r2SCAN predicts that amorphous Ti42C17N41 with one added Hf atom (relaxation started from the biggest holes in the network, averaged over sites) (remark: this method missed its lab check; a learned potential made the glass; single hops understate the barrier to diffusion) has an Em of the easiest single hop of 1.59 eV and a solution energy at the saddle point of the lowest-barrier hop, relative to bulk Hf of -0.33 eV.
r2SCAN-D4//PBE0-D3(BJ) predicts that the gas-phase reaction Hdmap → CH3N(CH2)CH3 + CH3CHOH (Hdmap: 1-dimethylamino-2-propanol) (remark: not checked against measurements) has an enthalpy change for the reaction at 298 K of 295.9 kJ mol⁻¹.
r2SCAN predicts that an In atom (bonded to 5 O; 3.59 Å from the defect) at an O vacancy holding two H (charge 0; as two H on metals; the missing O was bonded to 2 In and 1 Zn; nearest metals In at 2.0 Å, Zn at 2.1 Å, In at 2.1 Å, Zn at 3.6 Å and Zn at 3.6 Å) in a-InGaZnO4 at a low density of 5.53 g/cm³ (remark: such values missed their lab check, which had only other elements; a learned potential made the glass; the sign means little, as η is near 1) has an indium-115 quadrupolar coupling C_Q of -49 MHz and a quadrupole asymmetry parameter η of 0.92.
transition-state theory on rev-vdW-DF2//r2SCAN+rVV10 predicts that the reaction MoCl5 → MoCl4* + Cl* at a full inhibitor layer of benzotriazole (bound by benzotriazole → C6H5N3*; 2.0 per nm²), less one molecule per cell, on bare (110) face of tungsten (1.48 nm² supercell, gas pressure 10 Pa) (remark: not checked against measurements; with estimated vibrations) has an activation energy for reaction out of the adsorbed state from the Arrhenius equation at 400 °C of 0.27 eV, a log10 of the rate constant from the adsorbed state in s⁻¹ at 400 °C of 11.2, a log10(k_−1/s⁻¹) for the reverse step at 400 °C of 11.4 and a log10 of the site-normalized forward reaction rate in s⁻¹ at 400 °C, treating the reaction as irreversible of 4.1.
PBE0-D3(BJ)//ωB97X-D3(BJ) predicts that the gas-phase dissociative ionization e⁻ + AlCl2(OtBu) → AlCl2⁺ + OtBu + 2 e⁻ (remark: not checked against measurements) has a thermochemical threshold at 0 K of 12.61 eV.
DD-RSH-CAM predicts that the point defect Cr_Al in ordered Sc0.125Al0.875N in Cm, no. 8 (chemically ordered alloy, 2a site, 4 N neighbors, mean bond length 1.91 Å) (remark: less sure for a partly filled d or f shell; a charge may not be stable; this method missed its lab check) has a transition level ε(2+/+) measured from the VBM of 0.22 eV and a transition level ε(2+/+) measured down from the CBM of 5.79 eV.
r2SCAN-D4//ωB97X-D3(BJ) gives gaseous MoCp2H2 (name: bis(cyclopentadienyl)dihydridomolybdenum) (remark: not checked against measurements) an IE_v of 6.29 eV and an adiabatic ionisation potential (AIP) of 6.11 eV.
r2SCAN predicts that an O atom (bonded to 1 In, 2 Ga and 1 Zn; 3.17 Å from the defect) at an O vacancy (charge 0; the missing O was bonded to 1 Ga and 3 Zn; nearest metals Zn at 1.5 Å, Zn at 1.6 Å, Zn at 1.6 Å, Ga at 2.7 Å and In at 3.5 Å) in amorphous In-Ga-Zn-O (In:Ga:Zn = 1:2:1) (remark: such values missed their lab check; a learned potential made the glass) has a ¹⁷O QCC (C_Q) of -1.52 MHz and a quadrupole asymmetry parameter η of 0.43.